Simulation summary

carbon dangling bond (C on a top-layer Si site, with three C neighbors) near the interface between SiO2 and the polar faces of 4H-SiC (model 4), 0.9 Å into the 4H-SiC from interface 1, the Si face, (0001), of 4H-SiC against SiO2, total charge 0, reaction: C• + H2S → C-SH + H | r2SCAN+rVV10 (remark: one path at one site in one model; the released atom ends up bonded, not free; not checked against measurements) | relative energy of the initial state (zero: separated neutral dangling bond and H2S gas molecule): 0.77 eV | TS energy referenced to the separated reactants, neutral dangling bond and gas-phase H2S: 1.77 eV | EFS relative to neutral DB + H2S(g): -0.50 eV
a Si dangling bond (backed by two Si and one O) near the interface of HfO2/SiO2 on Si(001), 0.6 Å into the Si from interface 1, the upper (001) face of Si against SiO2, total charge 0, reaction: Si• + H2S → Si-SH + H | LC-ωPBE (remark: one path at one site in one model; the released atom ends up bonded, not free; not checked against measurements) | relative energy of the initial state (zero: separated neutral dangling bond and H2S gas molecule): 0.98 eV | EFS relative to neutral DB + H2S(g): -0.13 eV